Computed values

Within DFT (r2SCAN), Co substituting for Fe (13-fold site) in Fe3C (Pnma) (1 in 24) is found to have a N(E) within ~0.4 eV of E_F of 0.552 states/eV per atom, a spin polarisation near the Fermi level of -38.47 %, a net spin magnetisation per cell of 50.31 μB and a max. atomic spin moment m_s of 2.260 μB.

The (110) facet of Sb2AsS2 (#12) (film thickness 11.0 Å) was studied in DFT-PBEsol, where its calculated smallest valence-to-conduction band gap at the same k-point equals 0.526 eV.

The (100) surface of BaCuTeF (P4/nmm) (8.6 Å film) was studied in DFT (LDA), where its electron affinity χ equals 2.2 eV.

Within PET-OMat-S (machine-learned potential), the (001) facet of clinosafflorite (cobalt diarsenide) (film thickness 8.0 Å) is found to have a surface energy per unit area of 0.8 J m⁻².

A neutral N vacancy (next to 4 Al and 2 Sc) in ScAl3N4 (Pm-3m) (32-atom cell) was studied in DFT-PBE (remark: doubtful: the moment doesn't fit the electron count, so bands are partly filled on this k-mesh), where its net spin magnetisation per cell equals 0.873 μB and its max. atomic spin moment m_s equals 0.112 μB.

Bi4Sb4Se6TeS5 (#6) was studied in PET-MAD-S 1.6+D3(BJ) (machine-learned potential), where its atomic volume equals 27 Å³ per atom.

A substitutional zinc impurity at the indium site in InGa3Se2S2 (#156) (sublattice concentration 1/4) was studied in PBE+D3(BJ), where its unit-cell parameter a equals 3.759 angstrom, its length of lattice vector c equals 15.59 angstrom, its average nearest-neighbor distance at the 4-coordinate dopant site equals 2.370 angstrom and its change in average atomic volume equals -2.258 %.

The (100) facet of ThCoSi3 (#107) (film thickness 12.4 Å) was studied in DFT (r2SCAN), where its surface energy per unit area equals 1.4 J m⁻².

Within r2SCAN+D3(BJ), a 2D sheet of ZrSn3Se8 (#164) (layer count 1) is found to have a calculated VBM–CBM gap of 0.5 eV.

Within r2SCAN+rVV10, a neutral platinum monovacancy in PtSiS (#198) (relative to the pure elements, supercell of 24 atoms) (remark: doubtful: it includes the strain energy of another functional's geometry) is found to have a formation energy of 5.0 eV.

Within DFT (LDA), Ge3SSeTe (#156) is found to have a calculated maximum bandgap in the neighbourhood of the Fermi energy of 0.358 eV and a calculated energy gap between occupied and unoccupied states of 0.358 eV.

Zn2SSe (#160) was studied in PET-OMAD-S (machine-learned potential), where its atomic volume equals 21 Å³ per atom.